DFT results

## tetragonal K2UO4 [I4/mmm, #139], +2% equibiaxial strain in (100)
r2SCAN results
static k value: 13.1

## orthorhombic ZnSiO3 [Ibam, #72]
r2SCAN results
remark: doubtful: a label or description may not fit the structure that was computed
static k value: 5.4

## tetragonal Y2O2Te [I4/mmm, #139], +2% equibiaxial strain in (110)
PBEsol results
static k value: 27.1

## tetragonal Ag2CdSiS4 [I-42m, #121]
PBEsol results
remark: doubtful
static k value: 9.9

## orthorhombic ordered Mg0.5Hg0.25Zn0.25Se0.25Te0.75 [Pmm2, #25]
PBEsol results
remark: doubtful
static k value: 11.8

## tetragonal ordered LiIn0.5Ga0.5Se2 [I-42m, #121]
PBEsol results
remark: doubtful
static k value: 10.7

## rhombohedral InB6As7 [R3, #146]
PBEsol results
static k value: 11.9

## monoclinic Na2BiSbO4 [C2, #5]
r2SCAN results
static k value: 17.5

## tetragonal ordered Mg0.25Cd0.5Zn0.25Te [P-42m, #111]
PBEsol results
remark: doubtful
static k value: 10.7

## cubic HfSiO4 [F-43m, #216], uniaxial strain ∥ [110]: +1.2%
PBEsol results
static k value: 3.9
lab value: unstrained HfSiO4 (amorphous): static permittivity 11

## tetragonal SiO2 [I4_1/amd, #141]
PBEsol results
static k value: 8.9
lab value: SiO2 (phase not stated): static permittivity 3.9

## rhombohedral Li3VS3Te [R3m, #160]
PBEsol results
static k value: 4.8

## tetragonal Sr4PBiO [I4mm, #107]
PBEsol results
remark: doubtful
static k value: 28.8

## Cs3KAg2As2 [Pm]
PBEsol results
remark: doubtful
static k value: 12.9

## CsK2TlCl4 [P2/m]
PBEsol results
static k value: 11.3

## monoclinic ordered Mg0.25Zn0.75O [Pm, #6], uniaxial strain ∥ [001]: -1.5%
PBEsol results
remark: doubtful
static k value: 8.6

## monoclinic C4H10Cl2N6O4Zn [P2_1/c, #14], external pressure of 2 GPa
PBEsol results
static k value: 5.8

## Sr2ScAuO6 [Fm-3m]
PBEsol results
static k value: 32.7

## tetragonal Zn2SiTe4 [I-42m, #121]
PBEsol results
static k value: 12.0

## monoclinic SrPbHgO2Cl2 [Cm, #8]
PBEsol results
static k value: 15.9

## monoclinic ordered KTa0.5Nb0.5O3 [Cm, #8]
r2SCAN results
static k value: 74.2
lab value: KTa0.5Nb0.5O3 (alloy): static permittivity 290 (at 12.5 GHz, 350 nm film on R-plane sapphire, resonant cavity)

## orthorhombic CsMg3CdSb3 [Pmm2, #25]
PBEsol results
remark: doubtful
static k value: 17.2

## tetragonal MgZn2Te3 [I-4m2, #119]
PBEsol results
static k value: 10.3

## trigonal K2GeF6
PBEsol results
static k value: 7.5

## Ga2AlN2P [Imm2]
GAM results
remark: doubtful
static k value: 12.3

## orthorhombic ordered Sc0.6In0.4N [Immm, #71], -1.5% equibiaxial strain in (100)
PBEsol results
remark: doubtful
static k value: 42.0

## tetragonal ordered Hf0.75Zr0.25O2 [P-4m2, #115], -3% equibiaxial strain in (110), other strain components zero
PBEsol results
static k value: 29.4

## tetragonal LaCuOTe [P4/nmm, #129]
PBEsol results
remark: doubtful
static k value: 20.4

## rutile SnO2 [P4_2/mnm, #136]
PBEsol results
remark: doubtful
static k value: 12.3
lab value: static permittivity 9 (ceramic)

## Cs2UO4 [I4/mmm], +2.25% biaxial strain in the (001) plane
PBEsol results
static k value: 14.8

## rhombohedral Na4HgP2 [R-3m, #166], uniaxial strain ∥ [0001]: -1.5%
PBEsol results
remark: doubtful
static k value: 9.7

## orthorhombic BeZnSeTe [Pmm2, #25], -1% equibiaxial strain in (010)
r2SCAN results
static k value: 9.2